Calculated properties

Task: estimate the ωB97M-V/SMD//B3LYP-D4 result for the first transition state in the aqueous cleavage of the Si-C bond of Si(OH)2-CH2 in the ring Si(OH)2CH2(SiH2CH2)2 (a cluster model of SiC or SiCO) by F⁻ (3 further explicit waters, etchant at 1 mol/L, associative path; at this point: Si-F forms).
Answer: bond order (Wiberg) of the Si–C linkage to the departing fragment 0.79, IAO-derived charge of the silicon center 1.70 e, q_IAO(leaving C) -1.11 e and Wiberg index of the developing Si···F bond 0.17

Q: What does ωB97M-V/SMD//B3LYP-D4 give for the intermediate in the aqueous cleavage of the Si-C bond of Si(OH)3-CH2SiH3 (a cluster model of SiC or SiCO) by HF2⁻ (4 further explicit waters, etchant at 1 mol/L, associative path; at this point: adduct)?
A: The bond order (Wiberg) of the Si–C linkage to the departing fragment is 0.74, the IAO-derived charge of the silicon center is 1.81 e, the q_IAO(leaving C) is -1.11 e and the WBI(Si–F, new bond) is 0.41.

Task: estimate the ωB97M-V/SMD//B3LYP-D4 result for the first transition state in the aqueous cleavage of the Si-C bond of Si(OH)3-CH2CH2SiH3 (a cluster model of SiC or SiCO) by HF (3 further explicit waters, etchant at 1 mol/L, associative path; at this point: Si-F forms and H transfer).
Answer: bond order (Wiberg) of the Si–C linkage to the departing fragment 0.75, IAO-derived charge of the silicon center 1.81 e, q_IAO(leaving C) -0.72 e and Wiberg index of the developing Si···F bond 0.26

Q: What does ωB97M-V/SMD//B3LYP-D4 give for the second transition state in the aqueous cleavage of the Si-C bond of Si(OH)3-CH=CH2 (a cluster model of a low-k film, as made or after a plasma) by acid hydrolysis with H3O⁺ (3 further explicit waters, etchant at 1 mol/L, direct path with no adduct; at this point: Si-O forms and Si-C breaks)?
A: The bond order (Wiberg) of the Si–C linkage to the departing fragment is 0.14, the IAO-derived charge of the silicon center is 1.93 e, the q_IAO(leaving C) is -0.24 e and the Wiberg index of the developing Si···O bond is 0.05.

Task: estimate the ωB97M-V/SMD//B3LYP-D4 result for the first transition state in the aqueous cleavage of the Si-C bond of Si(OH)3-C≡CH (a cluster model of a low-k film, as made or after a plasma) by F⁻ (3 further explicit waters, etchant at 1 mol/L, associative path; at this point: Si-F forms).
Answer: bond order (Wiberg) of the Si–C linkage to the departing fragment 0.71, IAO-derived charge of the silicon center 1.78 e, q_IAO(leaving C) -0.45 e and Wiberg index of the developing Si···F bond 0.21

Q: What does ωB97M-V/SMD//B3LYP-D4 give for the first transition state in the aqueous cleavage of the Si-C bond of SiF3-CH3 (a cluster model of a low-k organosilicate) by HF (2 further explicit waters, etchant at 1 mol/L, associative path; at this point: Si-F forms and H transfer)?
A: The bond order (Wiberg) of the Si–C linkage to the departing fragment is 0.84, the IAO-derived charge of the silicon center is 1.97 e, the q_IAO(leaving C) is -0.94 e and the Wiberg index of the developing Si···F bond is 0.20.

Q: What does ωB97M-V/SMD//B3LYP-D4 give for the intermediate in the aqueous cleavage of the Si-C bond of Si(OH)F2-CH2SiH3 (a cluster model of SiC or SiCO) by water (3 further explicit waters, in pure water, associative path; at this point: adduct)?
A: The bond order (Wiberg) of the Si–C linkage to the departing fragment is 0.77, the IAO-derived charge of the silicon center is 1.88 e and the q_IAO(leaving C) is -1.13 e.

Task: estimate the ωB97M-V/SMD//B3LYP-D4 result for the second transition state in the aqueous cleavage of the Si-C bond of Si(OH)3-CH2NH2 (a cluster model of a low-k film, as made or after a plasma) by HF2⁻ (3 further explicit waters, etchant at 1 mol/L, associative path; at this point: Si-C breaks and H transfer).
Answer: bond order (Wiberg) of the Si–C linkage to the departing fragment 0.17, IAO-derived charge of the silicon center 1.93 e and q_IAO(leaving C) -0.70 e

Q: What does ωB97M-V/SMD//B3LYP-D4 give for the first transition state in the aqueous cleavage of the Si-C bond of SiF3-CH3 (a cluster model of a low-k organosilicate) by water (3 further explicit waters, in pure water, associative path; at this point: Si-O forms)?
A: The bond order (Wiberg) of the Si–C linkage to the departing fragment is 0.82, the IAO-derived charge of the silicon center is 1.96 e, the q_IAO(leaving C) is -0.94 e and the Wiberg index of the developing Si···O bond is 0.25.

Task: estimate the ωB97M-V/SMD//B3LYP-D4 result for the second transition state in the aqueous cleavage of the Si-C bond of Si(CH2SiH3)2F-CH2SiH3 (a cluster model of SiC or SiCO) by water (3 further explicit waters, in pure water, associative path; at this point: H transfer).
Answer: bond order (Wiberg) of the Si–C linkage to the departing fragment 0.69, IAO-derived charge of the silicon center 1.57 e and q_IAO(leaving C) -1.10 e

Q: What does ωB97M-V/SMD//B3LYP-D4 give for the second transition state in the aqueous cleavage of the Si-C bond of Si(OSiH3)3-CH3 (a cluster model of a low-k organosilicate) by two HF (3 further explicit waters, etchant at 1 mol/L, its parts already together, associative path; at this point: Si-C breaks and 2 H transfers)?
A: The bond order (Wiberg) of the Si–C linkage to the departing fragment is 0.44, the IAO-derived charge of the silicon center is 1.86 e and the q_IAO(leaving C) is -0.86 e.

Q: What does ωB97M-V/SMD//B3LYP-D4 give for the first transition state in the aqueous cleavage of the Si-C bond of Si(OH)3-CH2SiH3 (a cluster model of SiC or SiCO) by F⁻ (no further explicit waters, etchant at 1 mol/L, associative path; at this point: Si-F forms)?
A: The bond order (Wiberg) of the Si–C linkage to the departing fragment is 0.75, the IAO-derived charge of the silicon center is 1.83 e, the q_IAO(leaving C) is -1.13 e and the Wiberg index of the developing Si···F bond is 0.17.

Q: What does ωB97M-V/SMD//B3LYP-D4 give for the second transition state in the aqueous cleavage of the Si-C bond of Si(OH)3-C(SiH3)3 (a cluster model of SiC or SiCO) by F⁻ (3 further explicit waters, etchant at 1 mol/L, associative path; at this point: Si-C breaks and H transfer)?
A: The bond order (Wiberg) of the Si–C linkage to the departing fragment is 0.14, the IAO-derived charge of the silicon center is 1.95 e and the q_IAO(leaving C) is -1.52 e.

Task: estimate the ωB97M-V/SMD//B3LYP-D4 result for the second transition state in the aqueous oxidation of the Si-C bond of Si(OSiH3)3-CH3 (a cluster model of a low-k organosilicate) by H2O2 (3 further explicit waters, etchant at 1 mol/L, multistep oxidation; at this point: C-O forms, Si-C breaks and O-O breaks) (remark: probably too high, as this functional overestimates saddles with a long O-O bond).
Answer: bond order (Wiberg) of the Si–C linkage to the departing fragment 0.56, IAO-derived charge of the silicon center 1.80 e and q_IAO(leaving C) -0.79 e

Task: estimate the ωB97M-V/SMD//B3LYP-D4 result for the intermediate in the aqueous cleavage of the Si-C bond of Si(CH2SiH3)2(OH)-CH2SiH3 (a cluster model of SiC or SiCO) by HF2⁻ (3 further explicit waters, etchant at 1 mol/L, associative path; at this point: adduct).
Answer: bond order (Wiberg) of the Si–C linkage to the departing fragment 0.80, IAO-derived charge of the silicon center 1.54 e, q_IAO(leaving C) -1.07 e and WBI(Si–F, new bond) 0.33

Task: estimate the ωB97M-V/SMD//B3LYP-D4 result for the intermediate in the aqueous cleavage of the Si-C bond of Si(OH)F2-CH2SiH3 (a cluster model of SiC or SiCO) by HF (3 further explicit waters, etchant at 1 mol/L, associative path; at this point: adduct).
Answer: bond order (Wiberg) of the Si–C linkage to the departing fragment 0.76, IAO-derived charge of the silicon center 1.94 e and q_IAO(leaving C) -1.14 e

Q: What does ωB97M-V/SMD//B3LYP-D4 give for the second intermediate in the aqueous cleavage of the Si-C bond of Si(OSiH3)(OH)2-CH3 (a cluster model of a low-k organosilicate) by water (3 further explicit waters, in pure water, associative path; at this point: adduct)?
A: The bond order (Wiberg) of the Si–C linkage to the departing fragment is 0.78, the IAO-derived charge of the silicon center is 1.79 e and the q_IAO(leaving C) is -0.93 e.

Task: estimate the ωB97M-V/SMD//B3LYP-D4 result for the second transition state in the aqueous cleavage of the Si-C bond of Si(OH)3-CH2SiH3 (a cluster model of SiC or SiCO) by F⁻ (2 further explicit waters, etchant at 1 mol/L, associative path; at this point: Si-C breaks and H transfer).
Answer: bond order (Wiberg) of the Si–C linkage to the departing fragment 0.14, IAO-derived charge of the silicon center 1.96 e and q_IAO(leaving C) -1.23 e

Q: What does ωB97M-V/SMD//B3LYP-D4 give for the intermediate in the aqueous cleavage of the Si-C bond of Si(OH)3-C≡CH (a cluster model of a low-k film, as made or after a plasma) by OH⁻ (3 further explicit waters, etchant at 1 mol/L, associative path; at this point: adduct)?
A: The bond order (Wiberg) of the Si–C linkage to the departing fragment is 0.64, the IAO-derived charge of the silicon center is 1.76 e and the q_IAO(leaving C) is -0.44 e.